monoclinic ordered Cu₂Al₀.₅Ga₀.₅S₃ (space group Cm, monoclinic), biaxial ε∥ = +2.4%, (001) plane; MS-B86bl; computed band gap: 0.0 eV
tetragonal AgZn₂AlS₄ (space group I-42m, tetragonal); PBE0; computed band gap: 3.8 eV
tetragonal CaBe₂PAs (space group I4mm, tetragonal), using the SrBe₂PAs cell parameters; PBEsol; computed band gap: 0.6 eV
orthorhombic CsRbSbF₅ (space group Amm2, orthorhombic), biaxial ε∥ = -1.6%, (100) plane; N12; computed band gap: 5.0 eV
Co2AgSi2 (space group P4/mbm); HSE06; computed band gap: 0.0 eV
tetragonal IrCo₂AlGa₂ (space group I4mm, tetragonal); HSE03; computed band gap: 0.0 eV
tetragonal ordered ZnS₀.₂₅Te₀.₇₅ (space group I-42m, tetragonal); HSEsol+SOC; computed band gap: 2.0 eV
orthorhombic HOF (space group P2₁2₁2₁, orthorhombic), at a pressure of 3 GPa; DD-RSH-CAM; computed band gap: 11.6 eV
orthorhombic BaTaO₃ (space group Cmmm, orthorhombic), using the SrTaO₃ cell parameters; PBEsol; computed band gap: 0.0 eV
orthorhombic RhIn₂ (space group Cmc2₁, orthorhombic), under uniaxial strain of +3% in the [001] direction; r2SCAN; computed band gap: 0.0 eV
rhombohedral ordered AlAs₀.₄Sb₀.₆ (space group R3m, rhombohedral), using the Ga₅As₂Sb₃ cell parameters; HSE06; computed band gap: 1.1 eV
monoclinic ordered Cs₀.₂K₀.₄Rb₀.₄F (space group C2/m, monoclinic), under uniaxial strain of -1% in the [001] direction; r2SCAN; computed band gap: 6.4 eV